DFT results

| compound | system | functional | remark | thermochemical threshold energy at 0 K [eV] |
|---|---|---|---|---|
| the gas-phase dissociative ionization e⁻ + Hf(MeCp)Me(OMe) → Hf(MeCp)(OMe) + CH3⁺ + 2 e⁻ | - | PBE0-D3(BJ)//ωB97X-D3(BJ) | not checked against measurements | 13.10 |
| gas-phase dissociative electron attachment e⁻ + GaMe2(OAc) → GaMe(OAc) + CH3⁻ | - | PBE0-D3(BJ)//ωB97X-D3(BJ) | not checked against measurements | 3.31 |
| gas-phase dissociative electron attachment e⁻ + ZnMe(NC4H8) → Zn(NC4H8) + CH3⁻ | ligand: pyrrolidino | B2GP-PLYP-D3(BJ)//ωB97X-D3(BJ) | not checked against measurements | 3.20 |
| the gas-phase dissociative electron attachment e⁻ + TaEtCl → TaCl⁻ + C2H5 | - | PBE0-D3(BJ)//ωB97X-D3(BJ) | not checked against measurements; a ground state's spin is unsure | 2.02 |
| MoF3Cl + F⁻ channel of DEA to gaseous MoF4Cl | - | ωB97M-V//ωB97X-D3(BJ) | not checked against measurements | 0.46 |
| the gas-phase dissociative electron attachment e⁻ + ZnCl(iPr-amd) → ZnCl⁻ + iPr-amd | iPr-amd: N,N'-diisopropylacetamidinato | PBE0-D3(BJ)//ωB97X-D3(BJ) | not checked against measurements | 1.62 |
| electron-induced dipolar dissociation of gaseous NbF2Cl3 into Cl⁻ and NbF2Cl2⁺ | - | B2GP-PLYP-D3(BJ)//ωB97X-D3(BJ) | not checked against measurements | 7.75 |
| ionizing collision of an electron with a free NbH molecule yielding Nb + H⁺ + 2e | - | r2SCAN-D4//ωB97X-D3(BJ) | not checked against measurements | 16.21 |
| gas-phase dissociative electron attachment e⁻ + ScCl2(OMe) → ScCl2 + OCH3⁻ | - | B2GP-PLYP-D3(BJ)//ωB97X-D3(BJ) | not checked against measurements | 3.80 |
| gas-phase negative ion formation via e⁻ + TaClBr3 → TaClBr2⁻ + Br | - | B2GP-PLYP-D3(BJ)//ωB97X-D3(BJ) | not checked against measurements | 2.44 |
| gas-phase dissociative electron attachment e⁻ + Ir(Me-amd)(CO) → Ir(CO) + Me-amd⁻ | Me-amd: N,N'-dimethylacetamidinato | B2GP-PLYP-D3(BJ)//ωB97X-D3(BJ) | not checked against measurements | 2.00 |
| the gas-phase ion-pair formation e⁻ + Ir(MeCp)(CO) → Ir(CO)⁺ + MeCp⁻ + e⁻ | - | r2SCAN-D4//ωB97X-D3(BJ) | not checked against measurements; a ground state's spin is unsure | 10.44 |